Calculated properties

* ordered KAuSe1.75S0.25 in Imm2: HSE06 E_form -0.63 eV/atom
* intermetallic Ca2Pd2Bi in C2/c: vdW-DF (remark: doubtful: it includes the strain energy of another functional's geometry) E_form -0.77 eV/atom
* V2Te3 (vanadium telluride) in C2/m: BEEF-vdW (remark: doubtful: it includes the strain energy of another functional's geometry) E_form -0.28 eV/atom
* ZrS2 (zirconium sulfide) in Fd-3m: LDA (remark: doubtful: it includes the strain energy of another functional's geometry) E_form -1.66 eV/atom; vs experiment: ZrS2 (hexagonal, P-3m1): formation enthalpy = -577.4 kJ/mol, or -1.995 eV/atom (298 K)
* YTaN2O in Ima2: LDA (remark: doubtful: it includes the strain energy of another functional's geometry) E_form -2.33 eV/atom
* Ge2SnF8 in C2/m: vdW-DF-cx E_form -2.41 eV/atom
* ordered WSSe0.5Te0.5 in Cm, free-standing 2D crystal, 1 layer: r2SCAN+D3(BJ) E_form -0.56 eV/atom
* ordered In0.25Al0.75P0.5Sb0.25As0.25 in Cm: PET-MAD-S 1.6 (machine-learned potential) E_form -0.48 eV/atom
* RaRhF6 (radium rhodium fluoride) in R-3m: PBEsol E_form -2.47 eV/atom
* Cs4LiAg3Ti2Te8 in C2: LDA (remark: doubtful: it includes the strain energy of another functional's geometry) E_form -0.79 eV/atom
* Pd8AuZn2 in C2/m: r2SCAN+SOC (remark: doubtful: it includes the strain energy of another functional's geometry) E_form -0.29 eV/atom
* KAgRuCl6 in P312: LDA (remark: doubtful: it includes the strain energy of another functional's geometry) E_form -0.97 eV/atom
* YCuP (yttrium copper phosphide) in P-6m2: r2SCAN+SOC E_form -1.16 eV/atom
* HfSi2C3 in P3m1: PBEsol E_form -0.11 eV/atom
* Zr3NbC2N2 in P-6m2: PBEsol E_form -1.28 eV/atom
* SrZn2AlSi (strontium zinc aluminum silicide) in I4mm: SG4 (remark: doubtful: it includes the strain energy of another functional's geometry) E_form -0.30 eV/atom
* YSc3Al4N8 in Cm: PET-OMAD-S (machine-learned potential) E_form -1.55 eV/atom
* intermetallic PdNiIn2 in Fm-3m: LDA (remark: doubtful: it includes the strain energy of another functional's geometry) E_form -0.31 eV/atom
* intermetallic PtPdCu2 in Fm-3m: HSE06 (remark: doubtful: it includes the strain energy of another functional's geometry) E_form -0.18 eV/atom
* ScPt2In in P4/mmm: r2SCAN+SOC E_form -0.95 eV/atom
* helvine (Be3Mn4Si3O12S): LAK (remark: not the ground state; doubtful: it includes the strain energy of another functional's geometry) E_form -2.70 eV/atom
* Hf4AgAu3Cu16 in P-43m: r²SCAN E_form -0.25 eV/atom
* intermetallic YCuPb in P63mc: HSE06 (remark: doubtful: it includes the strain energy of another functional's geometry) E_form -0.57 eV/atom
* VSe2H in R3m, free-standing 2D crystal, 1 layer: rVV10 E_form -0.41 eV/atom